Q: What does r2SCAN+rVV10 give for trigonal RuY2I2 [P-3m1, #164]?
A: The energy of formation is -0.89 eV/atom.

Q: What does r2SCAN+rVV10 give for CuNbOCl4 [C2]?
A: The volume is 23.0 Å³/atom.

Task: estimate the Boltzmann equation in PET-MAD (on a structure that the potential relaxed and DFT didn't) result for orthorhombic MgTeO4 [Cmmm, #65] (temperature: 300).
Answer: free path beyond which half of the heat is carried at 300 K by the Boltzmann equation in a learned potential 60.7 nm

Task: estimate the r2SCAN+rVV10 result for orthorhombic BeLi2F4 [Ama2, #40].
Answer: energy of formation -3.31 eV/atom
In experiments on BeLi2F4 (R-3), the formation enthalpy is -3.367 eV/atom (298 K).